First-principles data

formula; symmetry; system; theory; remark; result
PH4I; P4/nmm, #129; 2D form, 1 ML; vdW-DF-C09; -; E_vac − E_VBM 6.40 eV
Mn3GaN; Pm-3m; In substituting for Ga, 1 in 7; PBEsol+DMFT; -; "max. long-lived d moment (PM state) 1.422 μB; largest unscreened (instantaneous) d-shell local moment 2.380 μB"
monoclinic indium germanate; -; B_{Ge} center, on 1 of 6 sublattice sites; r2SCAN+D3(BJ)-ATM; -; "net spin magnetization integrated over the cell 1 μB; largest atomic spin magnetic moment 0.400 μB"
Mg5In; Amm2, #38; (100) facet, film thickness 8.1 Å; HSE03; -; calculated E_gap 0.00 eV
Y4ZnGa3; Imm2, #44; -; r2SCAN; -; "a-axis lattice constant 4.076 angstrom; b 4.295 angstrom; unit-cell parameter c 21.83 angstrom; density 5.476 g/cm³; average distance from each atom to its closest neighbor 2.845 angstrom; min. internuclear distance 2.598 angstrom"
Na6OTe2; P-3m1, #164; neutral Cu_{i} center, 27-atom supercell; RS-DDH; doubtful: the moment doesn't fit the electron count, so bands are partly filled on this k-mesh; "calculated largest energy gap near the Fermi level 1.814 eV; calculated electronic gap between occupied and empty levels 0.000 eV; net spin magnetization integrated over the cell 0.750 μB; largest atomic spin magnetic moment 0.038 μB"
ordered Hf0.5Ti0.5SeTe; P-3m1, #164; neutral Se_{Te} center, relative to the pure elements, supercell of 54 atoms; MS1; doubtful: it includes the strain energy of another functional's geometry; E_form -0.85 eV
ordered In0.5Ga1.5NSb; R3m, #160; (11-20) facet, film thickness 3.8 Å; r2SCAN; -; surface energy 0.09 J/m2
ordered PbS0.5Se0.5; P4/nmm, #129; (101) facet, film thickness 12.3 Å; HSE06; -; E_vac − E_VBM 4.88 eV
RhPt4; R-3m; (10-11) surface, 9.5 Å film; HSE06; doubtful: it includes the strain energy of another functional's geometry; surface energy 2.04 J/m2
FeRhCoGa; F-43m; Sn substituting for Ga, 1 in 8; r2SCAN; -; energy of substitution 0.93 eV
rutile vanadium dioxide; P42/mnm, #136; (101) facet, film thickness 4.8 Å; PBEsol; -; "average DOS within approximately ±0.2 eV of the Fermi level 0.234 states/eV per atom; spin polarisation near the Fermi level 98.06 %; largest atomic spin magnetic moment 0.822 μB"